DFT results

| formula | symmetry | functional | result |
|---|---|---|---|
| Cl2 H2 Mg1 | C2/m, monoclinic | r2SCAN+rVV10 | hydrogen 1s occupation number per atom 1.0; VBM-referenced center of mass of the occupied H 1s partial DOS -2.33 eV; chlorine 3p occupation number per atom 5.7; VBM-referenced center of mass of the occupied Cl 3p partial DOS -1.17 eV |
| langasite-type Sr3Ga3NbSi2O14 | - | DFT-r2SCAN | gallium 4s occupation number per atom 0.5; VBM-referenced center of mass of the occupied Ga 4s partial DOS -5.56 eV; gallium 4p occupation number per atom 0.8; VBM-referenced center of mass of the occupied Ga 4p partial DOS -3.30 eV; niobium 4d occupation number per atom 2.5; VBM-referenced center of mass of the occupied Nb 4d partial DOS -3.17 eV |
| Au5 Ga2 Sr1 | Immm, orthorhombic | DFT-r2SCAN | gold 5d occupation number per atom 9.7; occupied Au 5d band centre relative to E_F -4.61 eV; gallium 4s occupation number per atom 1.4; occupied Ga 4s band centre relative to E_F -6.71 eV; gallium 4p occupation number per atom 2.5; occupied Ga 4p band centre relative to E_F -3.43 eV |
| C15H12Cl2N2O2 | P-1, triclinic | r2SCAN+rVV10 | nitrogen 2p occupation number per atom 3.5; VBM-referenced center of mass of the occupied N 2p partial DOS -5.38 eV; chlorine 3p occupation number per atom 5.1; VBM-referenced center of mass of the occupied Cl 3p partial DOS -3.49 eV |
| Bi2 F2 O1 Sr2 Ti2 | I4/mmm, tetragonal | DFT-r2SCAN | oxygen 2p occupation number per atom 5.0; occupied O 2p band centre relative to E_F -6.18 eV; fluorine 2p occupation number per atom 5.8; occupied F 2p band centre relative to E_F -7.17 eV |
| Br8 K4 Na1 Rb3 | R-3m, rhombohedral | r2SCAN+rVV10 | rubidium 4p occupation number per atom 6.0; VBM-referenced center of mass of the occupied Rb 4p partial DOS -8.64 eV; potassium 3p occupation number per atom 6.0; VBM-referenced center of mass of the occupied K 3p partial DOS -11.45 eV; bromine 4p occupation number per atom 5.8; VBM-referenced center of mass of the occupied Br 4p partial DOS -0.49 eV |
| ordered Mg0.5Cd0.5O | R-3m, rhombohedral | DFT-r2SCAN | cadmium 4d occupation number per atom 9.9; VBM-referenced center of mass of the occupied Cd 4d partial DOS -6.65 eV; oxygen 2p occupation number per atom 5.4; VBM-referenced center of mass of the occupied O 2p partial DOS -1.91 eV |
| As5 U1 Y4 | I4/m, tetragonal | DFT-r2SCAN | arsenic 4p occupation number per atom 3.9; occupied As 4p band centre relative to E_F -2.71 eV |